Computed values

α-quartz O₂Si [P3₂21], Hg_Si, charge -2, atom: O with 1 Si at 1.57 Å and 1 Hg at 2.13 Å, 2.1 Å from the defect by r²SCAN ΔSCF (remark: such values missed their lab check) -> core-level O 1s binding-energy shift (relative to the perfect crystal) -4.11 eV, initial-state part of the O 1s shift (relative to the perfect crystal) -3.13 eV, final-state (screening) part of the O 1s shift (relative to the perfect crystal) -0.98 eV
H-covered Si(100)-p(2×1) with all dimers doubly occupied (one H per dimer Si), O atom (in C4H9O; bonded to C, and to Si of the surface) of reacted butanal (turned into C4H9O (with H from the slab, on Si)), surface concentration Γ = 0.85 nm⁻² by HSE06 ΔSCF on r²SCAN+rVV10 geometries (remark: not checked against measurements; other products may be lower) -> core-level O 1s binding-energy shift (relative to O bonded to C in gaseous butanal) -2.09 eV
a-InGaZnO₄ (low density, 5.24 g/cc), O atom (neighbours Ga at 1.82 Å (which has 3 O), Zn at 1.92 Å (4 O), Ga at 1.95 Å (5 O); 2.71 Å from the defect) at interstitial H (charge -1; as H on metal; nearest metals Ga at 1.6 Å, Zn at 1.8 Å, Ga at 3.0 Å, Zn at 3.2 Å and Ga at 3.3 Å) by LAK ΔSCF on r²SCAN geometries (remark: not checked against measurements; a learned potential made the glass; usually not the lowest form at this charge; without the cell's charged background, about 0.2 eV higher per unit of positive charge) -> core-level O 1s binding-energy shift (relative to its element's mean in the defect-free film) -0.06 eV
amorphous SiO2 on rutile SnO2(101), O atom (bonded to 3 Sn at 2.05 to 2.06 Å; 5.7 Å into the rutile SnO2 from the interface) in a stack by HSE06 ΔSCF (remark: atoms' shifts narrowly missed their lab check; one small model of the interface) -> core-level O 1s binding-energy shift (relative to the mean line inside the rutile SnO2) 0.12 eV
amorphous In₃GaZn₂O₈ with an amorphous HfO₂ overlayer, O atom (bonded to 1 In at 2.05 Å and 2 Hf at 2.06 to 2.16 Å; 0.3 Å into the amorphous In3GaZn2O8 from the interface) in a stack by HSE06 ΔSCF (remark: atoms' shifts narrowly missed their lab check; one small model of the interface) -> core-level O 1s binding-energy shift (relative to the mean line inside the amorphous In3GaZn2O8) -0.54 eV
a-InZnO (In:Zn = 1:5), O atom (neighbours Zn at 1.96 Å (which has 4 O), Zn at 1.97 Å (4 O), Zn at 2.08 Å (4 O), Zn at 2.18 Å (3 O); 2.72 Å from the defect) at an O vacancy (charge 0; the missing O was bonded to 4 Zn; nearest metals Zn at 1.4 Å, Zn at 1.7 Å, Zn at 2.1 Å, Zn at 2.5 Å and Zn at 3.6 Å) by HSE06 ΔSCF on r²SCAN geometries (remark: not checked against measurements; a learned potential made the glass) -> core-level O 1s binding-energy shift (relative to its element's mean in the defect-free film) -0.07 eV
amorphous InGaZnO_x (In/Ga/Zn molar ratio 1/3/2), O atom (neighbours Ga at 1.87 Å (which has 5 O), Ga at 1.90 Å (4 O), Zn at 1.98 Å (4 O); 3.96 Å from the defect) at an O vacancy (charge +2; the missing O was bonded to 1 In, 1 Ga and 1 Zn; nearest metals In at 2.2 Å, Ga at 2.5 Å, Zn at 2.7 Å, Zn at 3.0 Å and Ga at 3.8 Å) by r²SCAN ΔSCF (remark: not checked against measurements; a learned potential made the glass; includes a lasting rearrangement of the glass; without the cell's charged background, about 0.2 eV higher per unit of positive charge) -> core-level O 1s binding-energy shift (relative to its element's mean in the defect-free film) 0.25 eV
bare NiSi(010), in the setting Pnma, whose b is the shortest axis, O atom (in O3Ru; bonded to Ru, and to Si of the surface) of reacted RuO4 (split into O3Ru (on Ni and Si) and O (on Si)), coverage 0.89 per nm² by r²SCAN ΔSCF on r²SCAN+rVV10 geometries (remark: not checked against measurements; the thin slab distorts; the surface is metastable, as it has a lower form; other products may be lower) -> core-level O 1s binding-energy shift (relative to O bonded to Ru in gaseous RuO4, after adding the adsorbate-free surface's work function) -5.50 eV, initial-state part of the O 1s shift (relative to O bonded to Ru in gaseous RuO4, after adding the adsorbate-free surface's work function) -2.96 eV, final-state (screening) part of the O 1s shift (relative to O bonded to Ru in gaseous RuO4, after adding the adsorbate-free surface's work function) -2.54 eV
amorphous In-Ga-Zn oxide (In:Ga:Zn = 3:1:2), O atom (neighbours Zn at 1.91 Å (which has 4 O), Zn at 1.92 Å (4 O), In at 2.07 Å (5 O)), defect-free, quenched sample 5 by HSE06 ΔSCF on r²SCAN geometries (remark: not checked against measurements; a learned potential made the glass) -> core-level O 1s binding-energy shift (relative to its element's mean in the defect-free film) -0.39 eV
amorphous In₃GaZn₂O₈ with an amorphous Al₂O₃ overlayer, O atom (bonded to 2 Al at 1.73 to 1.74 Å with an angle of 138°; 4.9 Å from the defect's centre; 1.8 Å into the amorphous Al2O3 from the interface) at an O vacancy (charge +2; 2.8 Å into the amorphous In3GaZn2O8 from the interface) in a stack by PBEsol ΔSCF on HSE06 geometries (remark: atoms' shifts narrowly missed their lab check; one small model of the interface; includes a wider rearrangement of the stack; atoms move off their sites) -> core-level O 1s binding-energy shift (relative to the same atom without the defect) 0.70 eV, initial-state part of the O 1s shift (relative to the same atom without the defect) 0.86 eV, final-state (screening) part of the O 1s shift (relative to the same atom without the defect) -0.16 eV
amorphous InGaZnO_x (In/Ga/Zn molar ratio 2/3/1), O atom (of a hydroxyl; neighbours Ga at 2.00 Å (which has 4 O), In at 2.28 Å (5 O), Zn at 2.37 Å (5 O); H at 0.974 Å; 0.97 Å from the defect) at interstitial H (charge +1; as a hydroxyl; nearest metals Ga at 2.4 Å, Zn at 2.8 Å, In at 2.8 Å, In at 3.4 Å and In at 3.5 Å) by r²SCAN ΔSCF (remark: a learned potential made the glass; without the cell's charged background, about 0.2 eV higher per unit of positive charge) -> core-level O 1s binding-energy shift (relative to its element's mean in the defect-free film) 2.09 eV
Ru(0001) (clean surface), O atom (bonded to H and C, and to Ru of the surface) of intact adsorbed EtOH, surface concentration Γ = 0.99 nm⁻² by r²SCAN ΔSCF on r²SCAN+rVV10 geometries (remark: not checked against measurements) -> core-level O 1s binding-energy shift (relative to O bonded to H and C in gaseous EtOH, after adding the adsorbate-free surface's work function) -0.83 eV, initial-state part of the O 1s shift (relative to O bonded to H and C in gaseous EtOH, after adding the adsorbate-free surface's work function) 2.53 eV, final-state (screening) part of the O 1s shift (relative to O bonded to H and C in gaseous EtOH, after adding the adsorbate-free surface's work function) -3.36 eV
a-InZnO (In:Zn = 1:1), O atom (neighbours Zn at 2.01 Å (which has 4 O), Zn at 2.05 Å (4 O), In at 2.18 Å (6 O), In at 2.19 Å (6 O)), quenched, defect-free, sample ID 1 by HSE06 ΔSCF on r²SCAN geometries (remark: not checked against measurements; a learned potential made the glass) -> core-level O 1s binding-energy shift (relative to its element's mean in the defect-free film) -0.26 eV
hydroxylated α-Al₂O₃(0001) slab carrying 15.3 bridging OH groups per square nanometer of surface, O atom (in a molecule with no bond to the surface; bonded to H and C; accepting an H bond from O, donating an H bond to O) of intact adsorbed hexafluoroacetylacetone (enol), surface concentration Γ = 0.73 nm⁻² by HSE06 ΔSCF on r²SCAN+rVV10 geometries (remark: not checked against measurements; at best metastable, as a reacted form is lower; less sure, as electrons probably drifted into a level that the hole pulls down) -> core-level O 1s binding-energy shift (relative to O bonded to H and C in gaseous Hhfac) -1.11 eV
amorphous Si₃N₄ surface with 4.3 NH₂ and 4.3 NH groups per nm², O atom (bonded to Ru, and to N of the surface) of intact adsorbed RuO4, surface concentration Γ = 0.86 nm⁻² by HSE06 ΔSCF on r²SCAN+rVV10 geometries (remark: not checked against measurements; one small patch, and a learned potential made the glass; the surface is metastable, as it has a lower form; a bond of the surface opens; less sure, as electrons probably drifted into a level that the hole pulls down) -> core-level O 1s binding-energy shift (relative to O bonded to Ru in gaseous RuO4) -3.16 eV
TiO₂(001) (anatase, hydroxylated, terminal OH at 4.7 nm⁻²), O atom (in C9H21O3Ti; bonded to C and Ti; accepting an H bond from O; one of 3 alike) of the adsorbed product of the step O-H* + Ti(OiPr)4 → O-Ti(OiPr)3* + iPrOH, surface concentration Γ = 0.78 nm⁻² by r²SCAN ΔSCF on r²SCAN+rVV10 geometries (remark: not checked against measurements; the real surface's full reconstruction is left out; the product may have lower forms) -> core-level O 1s binding-energy shift (relative to O bonded to C and Ti in gaseous Ti(OiPr)4) -0.31 eV, initial-state part of the O 1s shift (relative to O bonded to C and Ti in gaseous Ti(OiPr)4) 0.72 eV, final-state (screening) part of the O 1s shift (relative to O bonded to C and Ti in gaseous Ti(OiPr)4) -1.03 eV
pristine CoSi₂(111) terminated by a complete Si–Co–Si triple layer, O atom (in CO; bonded to C) of reacted Mo(CO)6 (split into C5MoO5 (on Co and Si) and CO (on Co)), surface concentration Γ = 0.91 nm⁻² by PBEsol ΔSCF on r²SCAN+rVV10 geometries (remark: not checked against measurements; other products may be lower) -> core-level O 1s binding-energy shift (relative to O bonded to C in gaseous hexacarbonylmolybdenum, after adding the adsorbate-free surface's work function) -2.58 eV
zinc-blende Si₀.₅Ge₀.₅, Oᵢ-Fᵢ, an ordered alloy, charge +1, atom: O with 1 Si at 1.61 Å and 1 Ge at 1.85 Å, part of the defect by r²SCAN ΔSCF (remark: such values missed their lab check; one k-point can split like atoms by about 0.3 eV) -> core-level O 1s binding-energy shift (relative to interstitial O at charge 0) 0.73 eV, initial-state part of the O 1s shift (relative to interstitial O at charge 0) 0.74 eV, final-state (screening) part of the O 1s shift (relative to interstitial O at charge 0) -0.01 eV
Cu(111) (clean surface), O atom (in Cl3MoO; bonded to Mo, and to Cu of the surface) of reacted MoOCl4 (split into Cl3MoO (on Cu) and Cl (on Cu)), surface concentration Γ = 1.14 nm⁻² by RPBE ΔSCF on r²SCAN+rVV10 geometries (remark: not checked against measurements; other products may be lower) -> core-level O 1s binding-energy shift (relative to O bonded to Mo in gaseous MoOCl4, after adding the adsorbate-free surface's work function) -3.66 eV
amorphous Al₂O₃ with an amorphous HfO₂ overlayer, O atom (bonded to 1 Al at 1.74 Å and 2 Hf at 2.07 to 2.12 Å; 2.3 Å from the defect's centre; 0.5 Å into the amorphous Al2O3 from the interface) at an O vacancy (charge 0; 1.9 Å into the amorphous Al2O3 from the interface) in a stack by r²SCAN ΔSCF on HSE06 geometries (remark: atoms' shifts narrowly missed their lab check; one small model of the interface; the band offset between the layers probably has the wrong sign) -> core-level O 1s binding-energy shift (relative to the mean line inside the amorphous HfO2 without the defect) 0.62 eV
a-GaZnO (Ga:Zn = 2:1), O atom (of those within 4 Å) whose 1s level changes most at interstitial H (charge -1) by r²SCAN ΔSCF (remark: not checked against measurements; a learned potential made the glass; without the cell's charged background, about 0.2 eV higher per unit of positive charge; most sites include a lasting rearrangement of the glass; most sites probably have a lower form) -> core-level O 1s binding-energy shift (relative to its element's mean in the defect-free film, mean over 6 sites) -0.28 eV, core-level O 1s binding-energy shift (relative to its element's mean in the defect-free film, lowest of 6 sites) -1.07 eV, core-level O 1s binding-energy shift (relative to its element's mean in the defect-free film, highest of 6 sites) 0.34 eV
amorphous InGaZnO_x (In/Ga/Zn molar ratio 2/1/2), O atom (neighbours In at 2.09 Å (which has 5 O), In at 2.12 Å (4 O), In at 2.23 Å (6 O), In at 2.47 Å (7 O); 2.52 Å from the defect) at an O vacancy (charge 0; the missing O was bonded to 3 In; nearest metals In at 1.8 Å, In at 1.9 Å, In at 2.5 Å, In at 3.2 Å and Zn at 3.5 Å) by HSE06 ΔSCF on r²SCAN geometries (remark: not checked against measurements; a learned potential made the glass) -> core-level O 1s binding-energy shift (relative to its element's mean in the defect-free film) 0.07 eV
amorphous InGaZnO₄ with an amorphous SiO₂ overlayer, O atom (bonded to 1 H at 0.97 Å, 1 Si at 1.65 Å and 1 In at 2.30 Å; bonded to the added H; 1.0 Å into the amorphous SiO2 from the interface) at interstitial H (charge +1; 1.8 Å into the amorphous SiO2 from the interface) in a stack by PBEsol ΔSCF on HSE06 geometries (remark: atoms' shifts narrowly missed their lab check; one small model of the interface; includes a wider rearrangement of the stack; includes this model's interface dipole) -> core-level O 1s binding-energy shift (relative to the mean line inside the amorphous InGaZnO4 without the defect) 2.16 eV, initial-state part of the O 1s shift (relative to the mean line inside the amorphous InGaZnO4 without the defect) 0.64 eV, final-state (screening) part of the O 1s shift (relative to the mean line inside the amorphous InGaZnO4 without the defect) 1.52 eV
amorphous InGaZnO_x (In/Ga/Zn molar ratio 1/2/1), O atom (neighbours Ga at 1.92 Å (which has 4 O), Zn at 1.99 Å (4 O), Ga at 2.06 Å (3 O), In at 2.39 Å (6 O); 3.6 Å from the defect) at an O vacancy (charge 0; the missing O was bonded to 3 Ga; nearest metals Ga at 1.6 Å, Ga at 1.8 Å, Ga at 2.4 Å, Zn at 2.7 Å and Ga at 3.5 Å) by r²SCAN ΔSCF (remark: not checked against measurements; a learned potential made the glass) -> core-level O 1s binding-energy shift (relative to its element's mean in the defect-free film) 0.59 eV